First-principles data

At the r²SCAN level, yttrium manganese indium sulfide (Y3MnInS7) [P6_3, #173] shows an average second-order on-site IFC of Y atoms of 108 N/m, an average second-order on-site IFC of Mn atoms of 77 N/m, an average second-order on-site IFC of In atoms of 184 N/m and an average second-order on-site IFC of S atoms of 113 N/m. At the r²SCAN level, lanthanum scandium aluminum sulfide (La2ScAlS6) [P2_1/c, #14] shows an average second-order on-site IFC of La atoms of 111 N/m, an average second-order on-site IFC of Sc atoms of 138 N/m, an average second-order on-site IFC of Al atoms of 111 N/m and an average second-order on-site IFC of S atoms of 109 N/m. At the r²SCAN level, SrHCl [P4/nmm, #129] shows an average second-order on-site IFC of Sr atoms of 85 N/m, an average second-order on-site IFC of H atoms of 46 N/m and an average second-order on-site IFC of Cl atoms of 50 N/m. At the r²SCAN level, Nd2Cu(SO4)2(TeO3)2 [P-1] shows an average second-order on-site IFC of Nd atoms of 207 N/m, an average second-order on-site IFC of Cu atoms of 204 N/m, an average second-order on-site IFC of Te atoms of 459 N/m, an average second-order on-site IFC of S atoms of 1221 N/m and an average second-order on-site IFC of O atoms of 295 N/m. According to r²SCAN, post-perovskite NaZnF3 [Cmcm, #63] has an average second-order on-site IFC of Na atoms of 53 N/m, an average second-order on-site IFC of Zn atoms of 183 N/m and an average second-order on-site IFC of F atoms of 97 N/m. According to r2SCAN+rVV10, KSbSeS [P-1] has an average second-order on-site IFC of K atoms of 35 N/m, an average second-order on-site IFC of Sb atoms of 134 N/m, an average second-order on-site IFC of Se atoms of 84 N/m and an average second-order on-site IFC of S atoms of 95 N/m. At the r²SCAN level, Cd4Be3Si3O12S [P-43n, #218] shows an average second-order on-site IFC of Cd atoms of 140 N/m, an average second-order on-site IFC of Be atoms of 254 N/m, an average second-order on-site IFC of Si atoms of 745 N/m, an average second-order on-site IFC of O atoms of 325 N/m and an average second-order on-site IFC of S atoms of 136 N/m. At the r²SCAN level, BaNb2O3(PO4)2 [R-3c, #167] shows an average second-order on-site IFC of Ba atoms of 63 N/m, an average second-order on-site IFC of Nb atoms of 496 N/m, an average second-order on-site IFC of P atoms of 985 N/m and an average second-order on-site IFC of O atoms of 306 N/m.